{"formula": "reaction Si3H8* → SiH3SiHSiH3* + H* on Si-terminated PtSi(011) (axes b < a < c) precovered with 3.8 CH3 per nm²", "case": "periodic surface cell of 1.58 square nanometres", "xc": "RPBE//rev-vdW-DF2", "remark": "not checked against measurements", "reaction energy relative to isolated adsorbed species, without coadsorbate interactions [eV]": -1.18}
{"formula": "surface dissociation step CH2CH* + * → C2H2* + H* on Al/Ru-terminated RuAl(110)", "xc": "r²SCAN+rVV10//rev-vdW-DF2", "remark": "not checked against measurements; the slab's lower magnetic state isn't used", "reaction energy relative to isolated adsorbed species, without coadsorbate interactions [eV]": -0.97}
{"formula": "hydrogen loss from adsorbed HCHO (HCHO* → HCO* + H*) on the Si/Ti-terminated C54-TiSi2(131) slab with bulk axes a < b < c", "xc": "r²SCAN+rVV10//rev-vdW-DF2", "remark": "not checked against measurements", "reaction energy relative to isolated adsorbed species, without coadsorbate interactions [eV]": 0.15}
{"formula": "reaction Al(iPr-amd)* → Al* + iPr-amd* on Al/Cu-terminated θ-CuAl2(101)", "case": "iPr-amd: N,N'-diisopropylacetamidinate", "xc": "optB88-vdW//rev-vdW-DF2", "remark": "this method puts whole depositions too far uphill", "reaction energy relative to isolated adsorbed species, without coadsorbate interactions [eV]": 0.17}
{"formula": "hydroxylated α-Al2O3(0001) with 15.3 bridging OH per nm²", "case": "reaction O-H* + (O)2SiH(NMe2)* → (O)3SiH* + HNMe2 (later ligand exchange; following O-H* + SiH(NMe2)3 → O-SiH(NMe2)2* + HNMe2 and then O-H* + O-SiH(NMe2)2* → (O)2SiH(NMe2)* + HNMe2; the grafted Si is bonded to two O of the surface), computational cell spanning 1.37 nm^2", "xc": "r²SCAN+rVV10", "remark": "not checked against measurements", "reaction energy to the separated products [eV]": 0.52}
{"formula": "elementary step CHCHCHCHCHO* + O* → CHCHCHCHCO* + OH* on Pt(111)", "xc": "r²SCAN+rVV10//rev-vdW-DF2", "remark": "not checked against measurements", "reaction energy relative to isolated adsorbed species, without coadsorbate interactions [eV]": -0.49}
{"formula": "dissociation of adsorbed Cp into adsorbed cyclo[CCHCHCHCH] and an adsorbed H atom on Cu(111)", "xc": "optB88-vdW//rev-vdW-DF2", "remark": "not checked against measurements", "reaction energy relative to isolated adsorbed species, without coadsorbate interactions [eV]": 1.20}
{"formula": "reaction Al(C2H5)(Cp)* → Al(Cp)* + C2H5* on Al-terminated Ni2Al3(10-11)", "xc": "rev-vdW-DF2", "remark": "this method puts whole depositions too far uphill; an adsorbate's ring lies on the surface, and has nearly left its metal", "reaction energy relative to isolated adsorbed species, without coadsorbate interactions [eV]": -0.10}